Calculated properties

Formula; Symmetry; System; Functional; Result
scandium tantalate; I-4m2; -2.25% [001] uniaxial strain; PET-OMAD-S (machine-learned potential); "frequency of the lowest Γ-point optical mode (negative values denote imaginary frequencies) 102.2 cm-1; mean phonon thermal conductivity κ_ph at a temperature of 300 K 13.45 W/m-K; κ_L (⊥ c, 300 K) 17.94 W/m-K; lattice thermal conductivity parallel to c (300 K) 4.482 W/m-K; orientation-averaged phonon thermal conductivity at room temperature for isotopically pure material 13.46 W/m-K"
ScRh₂CuB; P4/mmm; -; DFT (r2SCAN); frequency of the lowest Γ-point optical mode (negative values denote imaginary frequencies) 44.29 cm-1
Ti₂Zn₂NiCuAl₂; P-4m2; -; DFT (PBEsol); "frequency of the lowest Γ-point optical mode (negative values denote imaginary frequencies) 54.68 cm-1; phonon-limited basal-plane resistivity at room temperature 48.00 uOhm cm; c-axis electron-phonon resistivity at room temperature 47.00 uOhm cm; λ 0.593; electronic MFP λ_e (T = 300 K) 3.163 nm"
Ca₃AgGa₂; P4/mmm; -; MACE-MPA-0 (machine-learned potential); frequency of the lowest Γ-point optical mode (negative values denote imaginary frequencies) 61.04 cm-1
TlNbOBr₄; C2; under 2 GPa; r²SCAN+rVV10; frequency of the lowest Γ-point optical mode (negative values denote imaginary frequencies) 34.70 cm-1
barium hafnium sulfide; C2/m; -; DFT (PBEsol); frequency of the lowest Γ-point optical mode (negative values denote imaginary frequencies) 18.37 cm-1
CeAg₂Ga; Fm-3m; -; hybrid DFT (HSE06); frequency of the lowest Γ-point optical mode (negative values denote imaginary frequencies) 86.34 cm-1
ScC₃O₆H₃; R3m; -; DFT (PBEsol); "frequency of the lowest Γ-point optical mode (negative values denote imaginary frequencies) 147.8 cm-1; relative permittivity ε_r (electronic contribution, averaged over directions) 3.668; zero-frequency electronic refractive index (directional average) 1.915; extraordinary minus ordinary refractive index -0.037"